Compound, Symmetry, Method, Result
ZrHg3S2Cl6, "P-3m1, No. 164", r2SCAN+rVV10, field gradient Vzz (Zr) 0.59 ×10²¹ V/m²; field gradient's asymmetry (Zr) 0.00; quadrupole coupling size (Zr) 2.50 MHz; highest NQR line (Zr) 0.749 MHz; field gradient Vzz (S) -7.81 ×10²¹ V/m²; field gradient's asymmetry (S) 0.00
C6H10Ag2I2N2S2, "P-1, No. 2", r2SCAN+rVV10, "electrons per atom (filled shells, H 1s) 0.6; band centre from the valence band top (filled shells, H 1s) -6.09 eV; electrons per atom (filled shells, S 3p) 4.3; band centre from the valence band top (filled shells, S 3p) -2.69 eV; electrons per atom (filled shells, I 5p) 5.5; band centre from the valence band top (filled shells, I 5p) -1.66 eV"